First-principles data

r2SCAN gives magnesium interstitial in amorphous Ta2O5 (q = +2 e, averaged over the simulation cells) (remark: not checked against measurements; a learned potential made the glass) a ΔE‡ for 10 Å migration from the lowest-energy site of 1.73 eV.